the reaction CH3CH2CH2CH* → CH3CH2CH2C* + H* on Al/Rh-terminated RhAl(110)
functional: rev-vdW-DF2
remark: this method missed its lab check
activation barrier from the adsorbed reactant: 0.58 eV

the reaction MoO(NH2)Cl2* → MoOCl2* + NH2* on Mo/N-terminated β-Mo2N(001)
functional: optB88-vdW//rev-vdW-DF2
remark: the same calculation in rev-vdW-DF2 missed its lab check
activation barrier from the adsorbed reactant: 1.20 eV

reaction Ru(acac)3* → Ru(CH3C(O)CHC(CH2)O)(acac)2* + H* on Ru(0001) precovered with 5.0 O per nm², 1.59 nm² cell, acac: acetylacetonate
functional: optB88-vdW//rev-vdW-DF2
remark: the same calculation in rev-vdW-DF2 missed its lab check on clean surfaces' barriers
activation barrier from the adsorbed reactant: 0.19 eV
energy of the transition state less that on the clean surface, both relative to the gas: 0.54 eV

surface reaction Ta(NH₃)F₅(ads) → Ta(NH₂)(HF)F₄(ads) on N-terminated ε-TaN(101̄1)
functional: RPBE//rev-vdW-DF2
remark: the barrier may be far too high, as the path may not begin at the reactant's lowest pose; only an estimate, as no saddle converged
activation barrier from the adsorbed reactant: 2.52 eV

reaction Cu(acac)2* → Cu(acac)* + acac* on Al-terminated θ-CuAl2(001) precovered with 10.9 O per nm², 1.83 nm² cell, acac: acetylacetonate
functional: RPBE//rev-vdW-DF2
remark: the surface itself rearranges; the layer rearranges into a lower form than its reference; an adsorbed state may be short-lived; it may split as it lands; the layer has a lower arrangement that the search missed; counts from the reactant's rearranged layer; the top may be too high, as its layer is in a higher form than the reactant's; only an estimate, as no saddle converged; further bonds break past the saddle
activation barrier from the adsorbed reactant: 1.06 eV

the reaction MoOBr4* → MoOBr3* + Br* on Mo(321)
functional: r²SCAN+rVV10//rev-vdW-DF2
remark: the same calculation in rev-vdW-DF2 missed its lab check
activation barrier from the adsorbed reactant: 0.03 eV
energy of the transition state relative to the gas-phase reactant: -7.32 eV

reaction Al(acac)(CH3)* → Al(acac)* + CH3* on Rh(211), acac: acetylacetonate
functional: r²SCAN+rVV10//rev-vdW-DF2
remark: the same calculation in rev-vdW-DF2 missed its lab check; the slab's lower magnetic state isn't used
activation barrier from the adsorbed reactant: 0.10 eV

the reaction Ir(chd)* → Ir* + chd* on Ir(111), chd: 1,3-cyclohexadiene
functional: RPBE//rev-vdW-DF2
remark: DFT didn't follow the whole path
activation barrier from the adsorbed reactant: 1.94 eV

dissociation of adsorbed SiHCl₃ into SiHCl₂* and Cl* on Si-terminated Mo₅Si₃(110)
functional: r²SCAN+rVV10//rev-vdW-DF2
remark: the same calculation in rev-vdW-DF2 missed its lab check
activation barrier from the adsorbed reactant: 0.39 eV
energy of the transition state relative to the gas-phase reactant: -0.01 eV

the reaction SiH2N(C(CH3)(NCH3))(CH3)* → Me-amd* + SiH2* on Ni(111), Me-amd: N,N'-dimethylacetamidinate
functional: rev-vdW-DF2
remark: this method missed its lab check
activation barrier from the adsorbed reactant: 0.32 eV

splitting of surface-bound NbF into adsorbed niobium and fluorine atoms on Si-terminated NbSi₂(101̄2)
functional: RPBE//rev-vdW-DF2
remark: the saddle has no imaginary mode on a rigid slab; an earlier saddle may be higher; the top lies below the separated reactants or products
activation barrier from the adsorbed reactant: 0.89 eV

*SiH₃Cl → *SiH₂Cl + *H on t-WSi₂(112) (tetragonal phase, Si-terminated)
functional: r²SCAN+rVV10//rev-vdW-DF2
remark: the same calculation in rev-vdW-DF2 missed its lab check; the saddle is mainly another motion than the bond's breaking
activation barrier from the adsorbed reactant: 0.32 eV
energy of the transition state relative to the gas-phase reactant: -0.02 eV

SiH₃CH₂CHCH₂* → CH₂CHCH₂* + SiH₃* over Ni-terminated δ-Ni₂Si (100) (b < a < c)
functional: RPBE//rev-vdW-DF2
remark: the barrier may be too low, as DFT didn't follow the whole path; it probably has a faster way to split
activation barrier from the adsorbed reactant: 1.35 eV
energy of the transition state relative to the gas-phase reactant: -0.28 eV

splitting of adsorbed SiBrI into adsorbed SiBr and one iodine adatom on the silicon-terminated (210) face of HfSi (axis lengths b < c < a)
functional: rev-vdW-DF2
remark: this method missed its lab check
activation barrier from the adsorbed reactant: 0.13 eV

the reaction Ni(CH2CHCH)(Cp)* → Ni(Cp)* + CH2CHCH* on Al/Ni-terminated NiAl(110)
functional: rev-vdW-DF2
remark: this method missed its lab check
activation barrier from the adsorbed reactant: 0.07 eV

the reaction SiH2Br2* → SiHBr2* + H* on Si-terminated TaSi2(10-12)
functional: rev-vdW-DF2
remark: this method missed its lab check; it probably has a faster way to split
activation barrier from the adsorbed reactant: 0.03 eV
energy of the transition state relative to the gas-phase reactant: -0.96 eV